DFT results

Calculations on electron carriers in 15R-zinc sulphide with HSE06 + spin-orbit coupling yield a 900 K Seebeck coefficient when doped to 1e+18 carriers per cubic centimeter of -434 uV/K and a 900 K Seebeck coefficient when doped to 1e+19 carriers per cubic centimeter of -242 uV/K.

With HSE06 + spin-orbit coupling, we obtain for free holes in InGaAlSb₃ in Imm2 a 900 K Seebeck coefficient when doped to 1e+21 carriers per cubic centimeter of 70 uV/K.